hexagonal Ru in P6_3/mmc, Si_Ru-O_i pair, cell with 96 lattice sites, defect–defect distance 3.19 Å, 2 bridging host atoms, O 4-fold coordinated to Ru by PBEsol on rescaled r2SCAN geometries (remark: not checked against measurements; may not be converged with the k-mesh) -> binding energy Eb (positive values indicate an attractive interaction) -0.025 eV
cubic RuAl in Pm-3m, vacancy-mediated osmium diffusion, at a Ru lattice site with a paired Ru vacancy, rich limits bounded by the pure elements or by spontaneously forming vacancies, no competing compounds included by RPBE on r2SCAN geometries (remark: the same calculation in r2SCAN missed its lab check; diffusion in real samples may be far faster) -> Ru-rich activation energy for diffusion via equilibrium vacancies 4.01 eV, Al-rich activation energy for diffusion via equilibrium vacancies 2.74 eV